We ran r²SCAN on the (112) face of zirconium copper hydride (ZrCuH) in P4/nmm and found that its E_surf is 1.90 J/m2.

When Hf2N2Te in P42/mmc is calculated with HSEsol, the enthalpy of formation is -1.60 eV per atom.

We ran r²SCAN on the (01-15) face of GeMo6Se31Ta10 in R3m (slab: large) and found that its energy of hydrogen adsorption with the regularized-restored SCAN (r²SCAN) functional is -0.38 eV.

We ran r²SCAN on Pt8Pb in P-31m and found that its bulk elastic modulus is 235 GPa.